Relaxed structures from a DFT study of these cases:
- the reaction Cr(CH3COO)* + CH3COOH(g) → Cr(CH3COO)2* + H* (on O) at a top Cr atom (originally bonded to 5 O) on bare Cr2O3(01-12)
- a top Cr atom (originally bonded to 5 O) carrying 1 CH3COO (the surface has 1 H on its O atoms) on bare Cr2O3(01-12)
- a top Cr atom (originally bonded to 5 O) carrying 2 CH3COO (the surface has 2 H on its O atoms) on bare Cr2O3(01-12)

They can include metastable forms and reference structures, such as a clean host or a free molecule. Learned potentials proposed many of the starting structures, and made any amorphous part.

A slab (C4Cr60H8O94), relaxed in r2SCAN+rVV10 with the first 40 atoms held:
166
Lattice="11.2224 0 0 0.7753 11.764 0 0 0 30" pbc="T T F"
O 6.699 0.381 6.001
O 8.781 2.297 6
O 2.366 2.734 6.001
O 4.447 4.649 6.001
O 9.254 5.087 6.001
O 11.336 7.002 6
O 4.92 7.439 6.001
O 7.002 9.354 6
O 11.809 9.793 6
O 2.668 11.708 6
Cr 8.528 0.431 6.454
Cr 0.94 1.505 6.454
Cr 4.194 2.784 6.455
Cr 7.828 3.858 6.454
Cr 11.083 5.137 6.454
Cr 3.494 6.21 6.454
Cr 6.749 7.489 6.454
Cr 10.383 8.564 6.454
Cr 2.415 9.842 6.454
Cr 6.048 10.916 6.454
O 10.481 0.625 7.013
O 4.371 0.895 7.015
O 6.147 2.977 7.014
O 11.26 3.249 7.014
O 1.813 5.33 7.013
O 6.926 5.601 7.015
O 8.702 7.683 7.013
O 2.592 7.954 7.014
O 4.368 10.035 7.013
O 9.481 10.307 7.014
Cr 6.224 1.165 7.738
Cr 9.699 2.325 7.737
Cr 1.89 3.519 7.738
Cr 5.364 4.678 7.737
Cr 8.779 5.871 7.738
Cr 1.031 7.031 7.737
Cr 4.445 8.223 7.737
Cr 7.92 9.383 7.737
Cr 11.334 10.577 7.737
Cr 3.585 11.736 7.737
O 8.144 1.103 8.206
O 1.712 1.55 8.206
O 3.81 3.456 8.206
O 8.602 3.903 8.207
O 10.7 5.809 8.209
O 4.266 6.254 8.204
O 6.367 8.159 8.207
O 11.154 8.607 8.206
O 2.031 10.513 8.206
O 6.821 10.96 8.207
O 5.559 1.511 9.574
O 10.352 1.958 9.57
O 1.227 3.874 9.576
O 6.025 4.307 9.569
O 8.125 6.218 9.586
O 1.678 6.674 9.585
O 3.784 8.574 9.572
O 8.572 9.018 9.579
O 10.667 10.924 9.57
O 4.242 11.371 9.571
Cr 8.82 0.727 10
Cr 1.028 1.918 10.001
Cr 4.489 3.081 10.001
Cr 7.921 4.267 10.005
Cr 11.376 5.439 10.005
Cr 3.581 6.621 9.999
Cr 7.045 7.78 10.001
Cr 10.47 8.97 10.003
Cr 2.712 10.139 10.001
Cr 6.137 11.323 10.004
O 1.128 0.087 10.689
O 2.902 2.174 10.69
O 8.014 2.436 10.69
O 9.796 4.52 10.699
O 3.683 4.792 10.692
O 5.46 6.869 10.69
O 10.568 7.146 10.71
O 1.123 9.228 10.697
O 6.241 9.496 10.694
O 8.011 11.576 10.694
Cr 3.004 0.347 11.374
Cr 6.425 1.525 11.381
Cr 9.891 2.691 11.375
Cr 2.101 3.875 11.393
Cr 5.561 5.037 11.374
Cr 8.998 6.218 11.415
Cr 1.209 7.41 11.405
Cr 4.661 8.581 11.387
Cr 8.109 9.753 11.382
Cr 11.537 10.938 11.374
O 4.898 0.293 11.815
O 9.688 0.738 11.804
O 0.565 2.647 11.802
O 5.35 3.086 11.807
O 7.461 4.99 11.816
O 1.012 5.453 11.823
O 3.119 7.353 11.792
O 7.911 7.797 11.812
O 10.007 9.701 11.806
O 3.587 10.159 11.8
O 2.326 0.72 13.172
O 7.094 1.142 13.176
O 9.194 3.05 13.168
O 2.759 3.511 13.196
O 4.873 5.393 13.159
O 9.664 5.864 13.231
O 0.545 7.741 13.244
O 5.335 8.224 13.186
O 7.416 10.101 13.204
O 0.991 10.563 13.164
Cr 9.016 1.09 13.632
Cr 1.222 2.292 13.643
Cr 8.118 4.629 13.647
Cr 11.589 5.789 13.611
Cr 3.8 6.972 13.596
Cr 7.234 8.139 13.599
Cr 10.674 9.311 13.636
Cr 2.919 10.535 13.617
Cr 4.66 3.429 13.65
Cr 6.309 11.685 13.658
O 3.004 8.698 14.249
O 0.396 3.982 14.307
O 2.213 6.085 14.311
O 7.297 6.325 14.308
O 9.872 11.035 14.338
O 10.865 1.361 14.352
O 4.763 1.62 14.388
O 6.537 3.697 14.361
O 9.09 8.414 14.357
O 4.752 10.769 14.385
Cr 3.069 0.759 14.942
Cr 6.714 1.819 14.926
Cr 9.962 3.093 14.915
Cr 5.62 5.422 14.918
Cr 8.259 10.176 14.917
Cr 11.822 11.239 14.914
Cr 2.306 4.233 15.001
Cr 1.493 7.876 15.019
Cr 4.805 8.872 15.04
Cr 9.09 6.552 15.083
O 8.546 1.861 15.376
O 2.091 2.314 15.387
O 4.191 4.223 15.372
O 8.98 4.64 15.433
O 4.662 6.973 15.353
O 11.587 9.365 15.356
O 2.414 11.289 15.361
O 7.267 11.704 15.381
O 6.772 8.886 15.455
O 11.168 6.426 15.616
H 7.185 8.217 16.099
O 1.346 4.988 16.664
C 0.411 5.792 16.7
O 8.337 7.241 16.709
O 2.231 7.959 16.835
O 4.131 9.19 16.853
H 8.01 6.552 17.295
C 3.139 8.636 17.404
C 10.961 6.114 17.985
H 10.633 7.151 17.996
H 10.067 5.487 18.057
H 0.405 5.88 18.811
C 3.006 8.788 18.893
H 2.087 9.335 19.108
H 2.91 7.801 19.345
H 3.859 9.315 19.311

A slab (C4Cr60H8O94), relaxed in r2SCAN+rVV10 with the first 40 atoms held:
166
Lattice="11.2224 0 0 0.7753 11.764 0 0 0 30" pbc="T T F"
O 6.699 0.381 6.001
O 8.781 2.297 6
O 2.366 2.734 6.001
O 4.447 4.649 6.001
O 9.254 5.087 6.001
O 11.336 7.002 6
O 4.92 7.439 6.001
O 7.002 9.354 6
O 11.809 9.793 6
O 2.668 11.708 6
Cr 8.528 0.431 6.454
Cr 0.94 1.505 6.454
Cr 4.194 2.784 6.455
Cr 7.828 3.858 6.454
Cr 11.083 5.137 6.454
Cr 3.494 6.21 6.454
Cr 6.749 7.489 6.454
Cr 10.383 8.564 6.454
Cr 2.415 9.842 6.454
Cr 6.048 10.916 6.454
O 10.481 0.625 7.013
O 4.371 0.895 7.015
O 6.147 2.977 7.014
O 11.26 3.249 7.014
O 1.813 5.33 7.013
O 6.926 5.601 7.015
O 8.702 7.683 7.013
O 2.592 7.954 7.014
O 4.368 10.035 7.013
O 9.481 10.307 7.014
Cr 6.224 1.165 7.738
Cr 9.699 2.325 7.737
Cr 1.89 3.519 7.738
Cr 5.364 4.678 7.737
Cr 8.779 5.871 7.738
Cr 1.031 7.031 7.737
Cr 4.445 8.223 7.737
Cr 7.92 9.383 7.737
Cr 11.334 10.577 7.737
Cr 3.585 11.736 7.737
O 8.144 1.102 8.206
O 1.712 1.549 8.207
O 3.81 3.456 8.207
O 8.602 3.902 8.206
O 10.701 5.809 8.208
O 4.265 6.254 8.204
O 6.367 8.159 8.206
O 11.156 8.608 8.206
O 2.031 10.514 8.207
O 6.821 10.96 8.207
O 5.559 1.514 9.573
O 10.354 1.955 9.57
O 1.227 3.87 9.578
O 6.022 4.311 9.571
O 8.125 6.217 9.581
O 1.676 6.671 9.587
O 3.781 8.576 9.57
O 8.577 9.015 9.572
O 10.67 10.92 9.576
O 4.237 11.375 9.576
Cr 8.82 0.725 10
Cr 1.027 1.917 10.001
Cr 4.491 3.086 10.004
Cr 7.921 4.27 10.006
Cr 11.372 5.435 10.006
Cr 3.578 6.62 9.999
Cr 7.051 7.779 10.003
Cr 10.47 8.965 10.004
Cr 2.706 10.138 9.997
Cr 6.138 11.324 10.002
O 1.126 0.086 10.695
O 2.902 2.173 10.692
O 8.016 2.435 10.688
O 9.795 4.514 10.696
O 3.682 4.794 10.696
O 5.458 6.872 10.686
O 10.569 7.143 10.708
O 1.125 9.225 10.701
O 6.24 9.497 10.689
O 8.01 11.577 10.692
Cr 3.001 0.352 11.373
Cr 6.427 1.53 11.377
Cr 9.89 2.688 11.376
Cr 2.101 3.877 11.394
Cr 5.564 5.044 11.38
Cr 8.997 6.219 11.418
Cr 1.207 7.403 11.407
Cr 4.664 8.574 11.379
Cr 8.11 9.746 11.381
Cr 11.534 10.931 11.379
O 4.894 0.298 11.807
O 9.689 0.731 11.804
O 0.566 2.644 11.806
O 5.354 3.094 11.807
O 7.46 4.992 11.814
O 1.008 5.449 11.825
O 3.119 7.352 11.792
O 7.912 7.796 11.808
O 10.01 9.693 11.811
O 3.587 10.16 11.799
O 2.317 0.701 13.199
O 7.1 1.147 13.174
O 9.199 3.036 13.169
O 2.758 3.513 13.194
O 4.884 5.411 13.173
O 9.667 5.854 13.217
O 0.528 7.729 13.246
O 5.33 8.221 13.173
O 7.425 10.116 13.178
O 0.992 10.552 13.181
Cr 9.017 1.08 13.63
Cr 1.221 2.292 13.644
Cr 4.668 3.465 13.648
Cr 11.573 5.776 13.614
Cr 3.797 6.983 13.606
Cr 7.228 8.144 13.637
Cr 10.645 9.285 13.642
Cr 2.927 10.51 13.57
Cr 6.33 11.684 13.638
Cr 8.129 4.634 13.65
O 2.98 8.703 14.239
O 4.765 1.64 14.346
O 0.4 3.966 14.309
O 2.208 6.084 14.313
O 7.303 6.32 14.329
O 4.742 10.789 14.348
O 9.866 11.022 14.348
O 10.879 1.328 14.359
O 6.538 3.705 14.367
O 9.08 8.41 14.378
Cr 3.154 0.807 14.913
Cr 6.724 1.825 14.928
Cr 9.966 3.077 14.918
Cr 5.638 5.443 14.944
Cr 8.176 10.134 14.943
Cr 11.726 11.205 14.907
Cr 2.306 4.237 15.005
Cr 1.471 7.853 15.011
Cr 4.877 8.901 14.999
Cr 9.085 6.545 15.133
O 8.549 1.84 15.374
O 2.125 2.299 15.383
O 4.189 4.236 15.373
O 9.001 4.606 15.409
O 4.671 7.002 15.355
O 6.747 8.923 15.381
O 11.573 9.353 15.379
O 7.229 11.719 15.377
O 2.422 11.254 15.453
O 11.179 6.413 15.632
H 2.751 10.552 16.059
H 7.729 7.688 16.645
O 1.338 4.945 16.664
C 0.406 5.755 16.714
O 8.447 7.053 16.796
O 2.261 7.816 16.823
O 3.936 9.311 16.762
C 3.309 8.328 17.296
H 9.9 5.818 17.928
C 10.96 6.077 17.994
H 10.977 7.159 18.135
H 4.854 7.388 18.354
C 3.856 7.775 18.571
H 11.456 5.56 18.81
H 3.227 6.98 18.963
H 3.975 8.576 19.301

A slab (C4Cr60H8O94), relaxed in r2SCAN+rVV10 with the first 40 atoms held:
166
Lattice="11.2224 0 0 0.7753 11.764 0 0 0 30" pbc="T T F"
O 6.699 0.381 6.001
O 8.781 2.297 6
O 2.366 2.734 6.001
O 4.447 4.649 6.001
O 9.254 5.087 6.001
O 11.336 7.002 6
O 4.92 7.439 6.001
O 7.002 9.354 6
O 11.809 9.793 6
O 2.668 11.708 6
Cr 8.528 0.431 6.454
Cr 0.94 1.505 6.454
Cr 4.194 2.784 6.455
Cr 7.828 3.858 6.454
Cr 11.083 5.137 6.454
Cr 3.494 6.21 6.454
Cr 6.749 7.489 6.454
Cr 10.383 8.564 6.454
Cr 2.415 9.842 6.454
Cr 6.048 10.916 6.454
O 10.481 0.625 7.013
O 4.371 0.895 7.015
O 6.147 2.977 7.014
O 11.26 3.249 7.014
O 1.813 5.33 7.013
O 6.926 5.601 7.015
O 8.702 7.683 7.013
O 2.592 7.954 7.014
O 4.368 10.035 7.013
O 9.481 10.307 7.014
Cr 6.224 1.165 7.738
Cr 9.699 2.325 7.737
Cr 1.89 3.519 7.738
Cr 5.364 4.678 7.737
Cr 8.779 5.871 7.738
Cr 1.031 7.031 7.737
Cr 4.445 8.223 7.737
Cr 7.92 9.383 7.737
Cr 11.334 10.577 7.737
Cr 3.585 11.736 7.737
O 8.145 1.102 8.205
O 1.712 1.55 8.205
O 3.81 3.456 8.206
O 8.601 3.903 8.207
O 10.701 5.81 8.209
O 4.265 6.254 8.203
O 6.368 8.159 8.206
O 11.154 8.608 8.208
O 2.031 10.513 8.207
O 6.821 10.96 8.206
O 5.558 1.512 9.571
O 10.351 1.953 9.571
O 1.225 3.873 9.574
O 6.024 4.308 9.568
O 8.124 6.214 9.582
O 1.673 6.674 9.59
O 3.78 8.575 9.567
O 8.577 9.013 9.573
O 10.671 10.918 9.58
O 4.237 11.369 9.569
Cr 8.818 0.724 10
Cr 1.026 1.917 9.999
Cr 4.491 3.083 10.003
Cr 7.92 4.266 10.008
Cr 11.371 5.436 10.005
Cr 3.58 6.621 9.998
Cr 7.048 7.776 10.003
Cr 10.47 8.963 10.003
Cr 2.71 10.137 10.003
Cr 6.135 11.323 10.002
O 1.121 0.086 10.693
O 2.9 2.173 10.687
O 8.013 2.432 10.689
O 9.795 4.515 10.697
O 3.683 4.793 10.693
O 5.457 6.869 10.685
O 10.568 7.146 10.712
O 1.121 9.225 10.706
O 6.239 9.495 10.684
O 8.01 11.574 10.691
Cr 3.002 0.345 11.373
Cr 6.423 1.524 11.379
Cr 9.886 2.688 11.376
Cr 2.104 3.875 11.388
Cr 5.565 5.039 11.377
Cr 8.993 6.22 11.416
Cr 1.207 7.407 11.412
Cr 4.66 8.581 11.381
Cr 8.098 9.745 11.379
Cr 11.539 10.934 11.382
O 4.893 0.295 11.808
O 9.684 0.729 11.805
O 0.564 2.649 11.797
O 5.354 3.088 11.806
O 7.461 4.993 11.819
O 1.009 5.451 11.823
O 3.117 7.354 11.787
O 7.909 7.794 11.809
O 10.006 9.699 11.816
O 3.582 10.158 11.803
O 2.318 0.713 13.169
O 7.086 1.142 13.178
O 9.187 3.04 13.166
O 2.767 3.51 13.189
O 4.895 5.399 13.168
O 9.668 5.858 13.219
O 5.333 8.224 13.169
O 7.406 10.117 13.171
O 0.967 10.54 13.206
O 0.539 7.74 13.269
Cr 8.995 1.077 13.63
Cr 1.235 2.299 13.626
Cr 11.573 5.773 13.6
Cr 3.825 6.983 13.588
Cr 7.221 8.148 13.64
Cr 10.627 9.313 13.606
Cr 2.916 10.524 13.622
Cr 4.672 3.439 13.653
Cr 8.125 4.639 13.657
Cr 6.299 11.685 13.654
O 10.87 1.357 14.314
O 0.4 3.976 14.299
O 2.228 6.07 14.287
O 2.994 8.692 14.256
O 4.752 1.627 14.379
O 6.546 3.697 14.369
O 7.316 6.328 14.357
O 9.096 8.426 14.36
O 4.733 10.779 14.375
O 9.866 11.02 14.367
Cr 3.071 0.76 14.935
Cr 6.706 1.819 14.931
Cr 9.957 3.093 14.913
Cr 5.638 5.429 14.94
Cr 8.154 10.15 14.93
Cr 11.801 11.328 14.898
Cr 2.319 4.22 15
Cr 1.554 7.759 15.009
Cr 4.863 8.883 15.035
Cr 9.114 6.562 15.118
O 4.668 6.976 15.335
O 8.548 1.847 15.372
O 2.089 2.312 15.377
O 4.194 4.221 15.373
O 9.01 4.628 15.42
O 6.749 8.918 15.381
O 11.567 9.325 15.448
O 2.381 11.307 15.361
O 7.22 11.717 15.388
O 11.221 6.426 15.658
H 10.96 9.09 16.163
O 1.37 4.932 16.662
C 0.43 5.728 16.728
H 7.811 7.741 16.663
O 8.615 7.21 16.788
O 2.27 7.893 16.824
O 4.145 9.171 16.853
C 3.173 8.59 17.397
H 9.89 5.932 17.898
C 10.973 5.994 18.016
H 11.18 7.03 18.295
H 11.356 5.32 18.776
C 3.033 8.716 18.888
H 2.096 9.226 19.118
H 2.977 7.719 19.326
H 3.868 9.268 19.31
